KMg4Sb3 in P4/mmm, tetragonal, Cu on the Mg site (Cu(Mg)), 1 in every 16 substituted
functional: r²SCAN
remark: doubtful
net magnetic moment of the simulation cell (spin only): 0.248 μ_B
highest spin moment of any atom: 0.044 μ_B

Ba2TaRuO6 in P4/mmm
functional: r²SCAN
unit-cell parameter a: 5.756 Å
length of lattice vector c: 4.044 Å

BaMgAg in I4/mmm, tetragonal, neutral vacancy on the Ag sublattice (V(Ag)), 30 atoms/cell
functional: HSE
mean density of states in a window of roughly ±0.4 eV centred on E_F: 0.671 states/eV per atom

Cd5Zn3Se2Te6 in R3m, neutral Cd vacancy (site 1 of 5), 48-atom cell
functional: r²SCAN+D4
calculated largest eigenvalue gap in the neighborhood of the Fermi level: 0.506 eV
calculated HOMO-LUMO energy gap ΔE_HL: 0.000 eV